Calculated properties

compound & symmetry & theory & transverse speed of sound in a polycrystal [km/s] & elastic Debye temperature [K] \\
\hline
Be₄TeS₃ & P-43m & DFT (PBEsol) & 4.113 & 537.5 \\
Y₃LuNi₄Sb₄ & P-43m & PET-OMAD-S (machine-learned potential) & 2.662 & 322.4 \\
AuAg & P4/mmm & DFT (PBEsol) & 1.531 & 201.4 \\
NaLi3I4 & Pm-3m & DFT (PBEsol) & 1.761 & 192.2 \\